{"formula": "zinc-blende Si0.5Ge0.5", "case": "hydrogen interstitial (H_i), an ordered alloy, charge +1, C3v symmetry, atom: the defect's H, with 1 Si and 1 Ge as neighbours", "xc": "r2SCAN", "angle at the hydrogen atom between its bonds to Si and Ge [degrees]": 179}